Q: What does HSE give for tetragonal Ti<sub>2</sub>Rh (I4/mmm)?
A: The density of states N(E) averaged over approximately E<sub>F</sub> ± 0.2 eV is 0.303 states/eV per atom and the mean magnitude of the group velocity on the Fermi surface is 5.623 10⁵ m/s.

Task: estimate the PET-OMat-S+D3(BJ) (machine-learned potential) result for La2TiN2Se2 (I4/mmm).
Answer: second-order elastic constant C<sub>44</sub> 42.79 GPa, isotropic Poisson ratio (VRH) 0.250, aggregate compressional wave velocity V<sub>P</sub> 5.280 km/s, transverse wave speed c<sub>T</sub> in a polycrystalline solid 3.046 km/s and Debye temperature derived from elastic moduli 382.5 K